Calculated properties

SOGGA gives the (100) surface plane of WTiO4 (P21212) (film 4.6 angstroms in thickness) an ionization potential of 5.4 eV.

HSE predicts that MgCd2O3 (Cc) has a minimum atomic pair distance r_min of 1.968 Å.

rev-vdW-DF2 predicts that a substitutional Nb impurity at the Hf site in Sr2HfSnO6 (P21/c) (1/4 substitution) (remark: doubtful: it includes the strain energy of another functional's geometry) has an energy of substitution of 4.1 eV.

HSEsol gives a (101) thin film of Sr6Sb3O2 (~15 Å thick, indexed on the ordered crystal's axes) a density of electronic states g(E) within roughly 0.2 eV on either side of the Fermi level of 0.496 states/eV per atom.

r²SCAN gives Ir4MgCd2Si (Amm2) a density of 14.41 g/cc, a mean nearest-neighbour distance of 2.629 Å, a lattice parameter a of 6.107 Å, a b of 6.125 Å, a unit-cell edge length c of 12.89 Å and a mean bond length at the Cd site for 8-fold coordination of 2.755 Å.

Experiment gives undoped BN (zincblende, F-43m) a band gap of 6.4 eV (300 K). r²SCAN gives Cd substituting for B in BN (F-43m) (1 in 27) a calculated largest eigenvalue gap in the neighborhood of the Fermi level of 3.822 eV and a calculated occupied-unoccupied gap of 0.000 eV.

LDA predicts that U2SbN2 (P-3m1) has a net magnetic moment μ of 0.5 μB/atom.

r²SCAN+D3(BJ) gives P substituting for Ga in hexagonal GaTe (P63/mmc) (25% P) a lattice parameter a of 4.248 Å, a unit-cell edge length c of 15.84 Å, an average nearest-neighbor distance at the 4-coordinate dopant site of 2.493 Å and a relative variation of the volume per atom of 1.560 %.

r²SCAN gives IrRh2Co3Ni2 (C2/m) a calculated bandgap energy of 0.0 eV.

PET-MAD-S 1.6+D3(BJ) (machine-learned potential) predicts that CaFAt (P4/nmm) (remark: without LO-TO splitting) has a top zone-centre optical mode of 309 cm-1.

optB88-vdW gives LaScHfPt2 (F222) a V/N of 23 Å³/atom.

r²SCAN gives a substitutional P impurity at the Ni site in BaNiO3 (P63mc) (with 16.7% phosphorus) a calculated occupied-unoccupied gap of 0.000 eV.

PET-MAD-S 1.6+D3(BJ) (machine-learned potential) gives a 2D sheet of ordered MoS1.2Se0.8 (Cm) (1 monolayer) a cleavage energy of 0.5 J m⁻².

LDA gives the (001) surface plane of RbHgBr3 (C2/m) (film 5.1 angstroms in thickness) a conduction band minimum below the vacuum level of 3.6 eV.

PBEsol+DMFT gives a neutral Mn-site vacancy (next to 1 Cr and 6 Te) in Mn2TiCrTe6 (R3) (30 atoms per supercell) a largest paramagnetic-state d-shell local moment at long times of 3.944 μ_B and a highest instantaneous on-site magnetic moment of the d electrons of 4.038 μ_B.

MACE-MPA-0 (machine-learned potential) predicts that a neutral S interstitial in CdZn2S3 (R3m) (24-atom cell, from the pure elements) (remark: doubtful) has an E_f of 1.5 eV.

HISS predicts that the (110) surface of NiTeO4 (Imma) (6.4 Å film) (remark: not the ground state) has an ionization potential of 7.4 eV.

r²SCAN gives a substitutional P impurity at the S site (site 5 of 7) in Cd2Zn5S7 (R3m) (1/21 substitution) a lattice parameter a of 3.886 Å, a unit-cell edge length c of 67.94 Å, an average nearest-neighbor distance at the 4-coordinate dopant site of 2.328 Å and a relative variation of the volume per atom of 0.103 %.

r²SCAN predicts that Mg3IrCu2 (P-3m1) has a lattice parameter a of 4.386 Å, a unit-cell edge length c of 10.77 Å, a density of 7.261 g/cc, a mean nearest-neighbour distance of 2.655 Å and a minimum atomic pair distance r_min of 2.624 Å.

HSE gives a neutral Ca-site vacancy in Ca4Mg (I4/m) (25 atoms per supercell) a density of electronic states g(E) within roughly 0.4 eV on either side of the Fermi level of 0.859 states/eV per atom.

GGA-PBEsol predicts that the (100) surface of Ta2Rh (I4/mcm) (12.5 Å film) has a surface energy σ of 2.8 J m⁻².

r²SCAN predicts that the (100) surface plane of Ca2MgNi2 (Immm) (film 10.3 angstroms in thickness) (remark: doubtful) has a density of electronic states g(E) within roughly 0.2 eV on either side of the Fermi level of 0.473 states/eV per atom.

GGA-PBEsol predicts that neutral antisite Ru on the W sublattice in Ti2WRu (P4/mmm) (32-atom cell, chemical potentials of the pure elements) has an E_f of -1.4 eV.

HSE predicts that the (001) surface of Sr4Ag (I4/m) (6.0 Å film) (remark: doubtful) has a density of electronic states g(E) within roughly 0.2 eV on either side of the Fermi level of 0.905 states/eV per atom.

HSE gives a (10-10) thin film of Zr6AlAs2 (about 13 Å thick, orientation given in the ordered crystal's axes, with scandium in place of the outermost zirconium) a calculated bandgap energy of 0.0 eV.

SevenNet-l3i5 (machine-learned potential) predicts that RuCo2Cu2Al5 (Amm2) has a V/N of 13 Å³/atom.

HSE gives a neutral C-site vacancy (next to 2 Si and 2 Ti) in TiSiC2 (P-4m2) (32 atoms per supercell) a calculated occupied-unoccupied gap of 0.000 eV and a largest local magnetic moment (spin contribution) of 0.000 μ_B.

LDA predicts that a substitutional Ge impurity at the Al site (site 2 of 2) in In2AlP3 (Pm) (1/4 substitution) (remark: doubtful: it includes the strain energy of another functional's geometry) has an energy of substitution of 1.8 eV.

GGA-PBEsol predicts that the (11-20) surface plane of Sc4IrCoNi2 (R-3m) (film 4.4 angstroms in thickness) has a work function of 3.5 eV.

mBEEF gives the (11-20) surface plane of Li4SrAs2 (R-3m) (film 4.4 angstroms in thickness) a conduction band minimum below the vacuum level of 2.2 eV.

N12 predicts that the (110) surface plane of Zr4FeGa (P4/mcc) (film 4.6 angstroms in thickness) (remark: doubtful: it includes the strain energy of another functional's geometry) has a surface energy σ of 1.9 J m⁻².

r²SCAN predicts that a substitutional Mn impurity at the Ti site in Hf2Nb2TiC5 (R3m) (1/4 substitution) (remark: doubtful) has a density of electronic states g(E) within roughly 0.4 eV on either side of the Fermi level of 0.277 states/eV per atom, a total spin moment ms of the cell of 2.278 μ_B and a largest local magnetic moment (spin contribution) of 2.700 μ_B.